Q: What does r²SCAN+rVV10 give for a parallel bilayer of MgCl2 on H-MoTe2 in AbA AbC stacking (sites lettered from the bottom, anions in capitals, strained to a common lattice) (remark: not checked against measurements)?
A: The energy relative to AbA BcA stacking is 51.20 meV per unit cell, the interlayer spacing between the facing atomic planes is 3.994 Å and the electrostatic potential step (vacuum above minus below) is 82.5 mV.